DFT results

An O atom (bonded to 3 In and 1 Zn at 2.06 to 2.27 Å) in amorphous In-Zn oxide (In:Zn = 5:1) (defect-free, quenched sample 6) was studied in HSE06 on r2SCAN geometries (remark: such values missed their lab check; a learned potential made the glass), where its ¹⁷O quadrupolar coupling constant C_Q equals -0.83 MHz.
Within r2SCAN, an O atom (bonded to 2 Ga and 2 Zn; 2.76 Å from the defect) at an O vacancy (charge +2; the missing O was bonded to 2 Ga and 1 Zn; nearest metals Ga at 1.7 Å, Ga at 2.0 Å, Zn at 2.3 Å, Ga at 2.6 Å and Ga at 2.7 Å) in a-GaZnO (Ga:Zn = 1:1) (remark: such values missed their lab check; a learned potential made the glass) is found to have a ¹⁷O quadrupolar coupling constant C_Q of 2.22 MHz and an electric-field-gradient (EFG) asymmetry η of 0.85.
Within HSE06 on r2SCAN geometries, an O atom (bonded to 4 In; 3.63 Å from the defect) at an O vacancy holding two H (charge +2; as one H on metal and a hydroxyl; the missing O was bonded to 4 In; nearest metals In at 1.9 Å, In at 2.4 Å, In at 2.5 Å, In at 2.9 Å and Zn at 3.5 Å) in a-InZnO (In:Zn = 2:1) (remark: such values missed their lab check; a learned potential made the glass) is found to have a ¹⁷O quadrupolar coupling constant C_Q of -2.47 MHz.
An O atom (bonded to 3 Ga and 1 Zn; 3.59 Å from the defect) at an O vacancy (charge +2; the missing O was bonded to 3 Ga; nearest metals Ga at 2.7 Å, Ga at 2.7 Å, Ga at 3.3 Å, Zn at 3.3 Å and Ga at 3.3 Å) in amorphous Ga-Zn oxide (Ga:Zn = 2:1) was studied in LAK on r2SCAN geometries (remark: such values missed their lab check; a learned potential made the glass), where its ¹⁷O quadrupolar coupling constant C_Q equals 4.37 MHz.